Bi2Ti2O7 (space group I-42d) was studied in PBEsol, where its V/N equals 12.7 Å3/atom.
Sr21B6N20 (space group Pm) was studied in r²SCAN, where its V/N equals 18.4 Å3/atom.
La4Mn3O12 (space group C2/m) was studied in HSE06, where its theoretical minimum vertical gap between the valence and conduction bands equals 3.58 eV.
Within r²SCAN, ZrCuSn (space group P63/mmc) is found to have a formation energy of -0.41 eV/atom.
Within DD-RSH-CAM with spin-orbit coupling, Na2HfGeO5 (space group P212121) is found to have a theoretical E_g of 6.90 eV.
Ti8ON3 (space group C2/m) was studied in r²SCAN, where its magnetic moment equals 0.00 μB per atom.
A H interstitial (H_i) in Ba3HfO5 (space group Amm2) was studied in r²SCAN, against HSE06's band edges, where its formation energy of H_i⁺ at the VBM relative to H2 gas equals -1.87 eV.
Within r²SCAN, In3AlO6 (space group Pnma) is found to have a formation energy of -2.14 eV/atom.